Crystal & Symmetry & Case & Method & Remark & Result \\
\hline
ScTa$_{4}$Fe$_{5}$ (110) & P4/mmm & 4.3 Å thick layer & HSE06 & doubtful & WF 4.35 eV \\
AgCu$_{9}$ & C2/m & - & PBEsol & without LO-TO splitting & maximum zone-center phonon frequency (no LO-TO splitting) 249 cm-1 \\
IrCo$_{2}$Pt (11-20) & R-3m & 7.9 Å thick layer & PBEsol & - & WF 4.84 eV \\
V6AlSn & Pm-3 & - & PBEsol+DMFT & - & largest long-lived d-shell local moment in the paramagnetic state 0.449 Bohr magnetons; largest instantaneous d-electron local moment 1.951 Bohr magnetons \\
Ni$_{3}$AuSb$_{8}$ & R-3 & - & PBEsol & - & density of states within about 0.4 eV of the Fermi energy 0.405 states/eV per atom \\
Sc$_{4}$Ge$_{3}$ & I-43d & substitutional In on the Ge site ($\mathrm{In_{Ge}}$), substitution level 1/12 & r2SCAN & - & substitution energy 1.61 eV \\
MgTiCuIn & - & (110)-oriented film, around 11 angstroms thick, outermost indium swapped out for tin & HSE06 & doubtful & WF 3.96 eV \\
FeIr$_{2}$Pd (11-20) & R-3m & 4.0 Å thick layer & PBEsol & - & density of states within about 0.2 eV of the Fermi energy 1.235 states/eV per atom; spin polarization near the Fermi level 5.59 %; max. atomic spin moment m$_{s}$ 2.659 Bohr magnetons \\